{"compound": "Zr5Sn3", "space_group": "P6_3/mcm", "method": "r²SCAN+rVV10", "current spin polarisation (positive for majority spin) [%]": 0.0, "rms Fermi velocity [10⁵ m/s]": 3.45, "ωp,min over all directions [eV]": 2.11, "resistivity scaling figure of merit ρ0 × λ [10⁻¹⁶ Ω m²]": 29.3, "minimum ρλ over the transport axes [10⁻¹⁶ Ω m²]": 20.0, "worst-axis ρλ product [10⁻¹⁶ Ω m²]": 38.2}